DFT results

MACE-MPA-0 (machine-learned potential) gives Mo-site In (In_Mo) (site 2 of 2) in ZrMo₂ReS₈ (Pmm2) (substituted fraction x = 1/4) (remark: doubtful: it includes the strain energy of another functional's geometry) a substitution energy of 3.07 eV.